First-principles data

Formula & System & Functional & Remark & top of the occupied states relative to that of the polar orthorhombic Pca2_1 film, anion-aligned [eV] & Conduction-band offset relative to the polar Pca21 film (anion-aligned) [eV] \\
\hline
Y-doped polar orthorhombic Hf$_{0.5}$Zr$_{0.5}$O$_{2}$ (Pca2₁) with Y on 6.25% of cation sites and charge-compensating vacancies on 1.56% of O sites & clamped to the polar phase's (001) plane at 0% biaxial strain, in its own lowest orientation, one quasi-random Hf15Zr15Y2O63 cell & HSE06 on r2SCAN+rVV10 geometries & not checked against measurements & 0.00 & 0.00 \\
non-polar orthorhombic HfO$_{2}$ (space group Pbcn) doped with 3.12 cat.% Ba and charge-balanced by oxygen vacancies on 1.56% of oxygen sites & clamped to the polar phase's (001) plane at +1% biaxial strain, in its own lowest orientation, one quasi-random Hf31BaO63 cell & HSE06 on r2SCAN+rVV10 geometries & not checked against measurements & -0.24 & -0.20 \\